At the LAK on r²SCAN geometries level, a Ga atom (bonded to 5 O; 3.81 Å from the defect) at an O vacancy (charge +2; the missing O was bonded to 2 Ga and 2 Zn; nearest metals Ga at 2.2 Å, Ga at 2.4 Å, Zn at 2.5 Å, Zn at 2.7 Å and Ga at 3.0 Å) in amorphous Ga-Zn oxide (Ga:Zn = 5:1) (remark: such values missed their lab check; a learned potential made the glass; includes a lasting rearrangement of the glass) shows a quadrupole coupling C_Q of ⁷¹Ga of -11.1 MHz.

At the DFT-r2SCAN level, a Ga atom (bonded to 4 O; 3.64 Å from the defect) at an O vacancy (charge 0; the missing O was bonded to 1 In and 3 Ga; nearest metals Ga at 1.8 Å, Ga at 2.3 Å, Ga at 2.3 Å, In at 2.4 Å and Ga at 3.6 Å) in amorphous InGaZnO4 (remark: such values missed their lab check; a learned potential made the glass; it may ionize in a larger cell) shows a quadrupole coupling C_Q of ⁷¹Ga of 19.8 MHz and a field-gradient asymmetry η of 0.46.